Computed values

| Formula | Case | Functional | Remark | log10 of the equilibrium fractional coverage by the intact molecule at 250 °C, ignoring reactions |
|---|---|---|---|---|
| OH-terminated amorphous HfO2 (6.7 OH nm⁻²) | tetrakis(dimethylamido)hafnium adsorbed on a full inhibitor layer of p-toluidine (bound by toluidine + OH* → C7H8N* + H2O; 4.2 per nm²), 1.19 nm² cell, gas at 10 Pa | transition-state theory on HSE06-D3(BJ)//r²SCAN+rVV10 | not checked against measurements; one patch of a glass that a learned potential made; with estimated vibrations | -9.2 |